Computed values

[r2SCAN meta-GGA] Nb4Sn2C (Pbam, no. 55): interband contribution to ε2 at 3 eV = 16, interband contribution to ε2 at 5 eV = 12